DFT results

Al(C2H5)3F on the Al-terminated (100) surface of RuAl by RPBE//rev-vdW-DF2 (remark: the same calculation in rev-vdW-DF2 missed its lab check; some starts fell apart, so it may be short-lived) => formation energy (against Al(s), CH4(g), HF(g) and H2(g)) 2.50 eV